Task: estimate the MACE-MPA-0 (machine-learned potential) result for Mo2FeCoIr4 (Pmmm) (1 + 1 superlattice).
Answer: Hill-averaged shear modulus G_H 183.4 GPa, Young's modulus E in the Hill approximation 458.7 GPa, Poisson's ratio ν_H in the Hill approximation 0.251, polycrystalline P-wave velocity 5.842 km/s, transverse elastic wave velocity in the polycrystal 3.370 km/s and Θ_D (elastic) 464.1 K